First-principles data

α-cristobalite SiO2(101) with 4.9 single silanols per nm², band of the O-H stretch of hydrogen-bonded OH bonded to Si (one mode per cell) at the reacting site after the step O-HfCl3* + tBuOH → O-HfCl2(OtBu)* + HCl (earlier: HfCl4 binds at O-H and loses Cl as HCl), 1.6 nm² cell | r²SCAN+rVV10 (remark: not checked against measurements; the product may have lower forms) | infrared intensity (per cell, field normal to the surface) 240 km/mol